{"formula": "BMe3 adsorbed on bare Si(100), with buckled dimers (p(2×2))", "case": "associative (non-dissociative) adsorption at 0.85 nm⁻²", "xc": "rev-vdW-DF2//r2SCAN+rVV10", "remark": "the same calculation in r2SCAN+rVV10 missed its lab check; at best metastable, as a reacted form is lower in r2SCAN+rVV10", "adsorption energy (negative if bound) [eV]": -0.64}
{"formula": "Si0.5Ge0.5(100)-(2×1), with one H on each dimer atom", "case": "reacted AlEt3 (split into C4H10Al (on Ge) and C2H5 (on Si)), coverage 0.82 per nm²", "xc": "r2SCAN on r2SCAN+rVV10 geometries", "remark": "one random arrangement of the alloy; other products may be lower", "vacuum level (VL) shift due to the adsorbate, referenced to the adsorbate-free surface [eV]": -0.41}
{"formula": "La4Sb3", "sg": "I-43d", "case": "r2SCAN structure", "xc": "HSE06", "remark": "without dispersion, so weakly bound layers or chains may lie too far apart", "average Fermi velocity [×10⁵ m/s]": 2.66}
{"formula": "interstitial H in amorphous InGaZnO4 (cooled at 270 K/ps)", "case": "charge -1, as a hydroxyl whose O is bonded to In at 2.14 Å, In at 2.45 Å, with the next O 2.08 Å from H", "xc": "r²SCAN", "remark": "a learned potential made the glass; this method's wavenumbers just missed their lab check", "harmonic ν(O-H) [1/cm]": 3643, "O–H distance [angstrom]": 0.970, "net Bader charge of H [e]": 0.58}
{"formula": "gaseous SnH2⁻", "case": "doublet, anion of: tin dihydride", "xc": "ωB97X-D3(BJ)", "centre-to-ligand Sn–H distance [angstrom]": 1.796, "H–Sn–H angle [degrees]": 92}
{"formula": "NH adsorbed on α-cristobalite SiO₂(101) with 2.4 –OSi(CH3)3 and 2.4 –OH per nm²", "case": "coverage 0.61 per nm², reacted: CH4N (with CH3 from the surface, on Si)", "xc": "RPBE-D3//r2SCAN+rVV10", "remark": "not checked against measurements; one of several forms of this termination; other products may be lower", "reactive adsorption energy from the gas (negative if exothermic) [eV]": -4.33}
{"formula": "gaseous FeCpMe(CO)⁻", "case": "doublet, anion of: carbonyl(cyclopentadienyl)(methyl)iron", "xc": "r2SCAN-D4//ωB97X-D3(BJ)", "electronic energy difference E(quartet) − E(doublet) [eV]": 0.71}
{"formula": "Ru(0001)-mediated conversion of Ru(acac)(CO)₂* to Ru(CO)₂* and acac*", "case": "acac: acetylacetonate", "xc": "optB88-vdW//rev-vdW-DF2", "remark": "this method puts whole depositions too far uphill", "surface reaction energy ΔE, each adsorbate in its own cell [eV]": 0.19}
{"formula": "amorphous indium gallium zinc oxide with an atomic ratio of In:Ga:Zn = 4:1:1", "case": "O atom (bonded to 2 In and 1 Zn; 3.77 Å from the defect) at interstitial H (charge -1; as a hydroxyl; nearest metals In at 2.4 Å, In at 2.4 Å, In at 2.5 Å, In at 2.9 Å and Ga at 3.0 Å)", "xc": "HSE06 on r2SCAN geometries", "remark": "such values missed their lab check; a learned potential made the glass; metals trap two of the electrons, and in HSE06 such forms are almost never as stable as charge +1; includes a lasting rearrangement of the glass", "¹⁷O quadrupole coupling constant (C_Q) [MHz]": 5.21}
{"formula": "the reaction Al(CH3CH(CH2)CH3)2(Cp)* → Al(CH3CH(CH2)CH3)2* + (Cp)* on Al/Ni-terminated NiAl(110)", "xc": "r2SCAN+rVV10//rev-vdW-DF2", "remark": "this method puts whole depositions too far uphill", "surface reaction energy ΔE, each adsorbate in its own cell [eV]": -0.85}
{"formula": "V_O with added N near the a-HfO₂/a-In₃GaZn₂O₈ interface", "case": "at a depth of 0.0 Å in amorphous HfO₂ from interface 2", "xc": "HSE06", "remark": "one site in one model; the glass itself may hold the carrier; includes a wider rearrangement of the stack; this method missed its lab check", "defect level (+3/+2) above E_V of a-In₃GaZn₂O₈ [eV]": 1.43, "defect level (+2/-1) above E_V of a-In₃GaZn₂O₈ [eV]": 2.07}
{"formula": "amorphous Si₃N₄ with areal densities of 4.3 × 10¹⁴ NH₂/cm² and 4.3 × 10¹⁴ NH/cm²", "case": "surface N atom (bonded to 3 Si, and to Hf of the adsorbate; 1.5 Å below the adsorbate-free surface's top heavy atom) beside intact adsorbed HfBr4, 0.86 nm⁻² coverage", "xc": "HSE06 ΔSCF on r2SCAN+rVV10 geometries", "remark": "its lab check passed, but had no case like this; one small patch, and a learned potential made the glass; the surface is metastable, as it has a lower form; at best metastable, as a reacted form is lower", "N 1s binding energy (referenced to the vacuum level of the adsorbate-free surface, calibrated to one measured line) [eV]": 402.13, "N 1s core-level shift with respect to the substrate line [eV]": 1.06}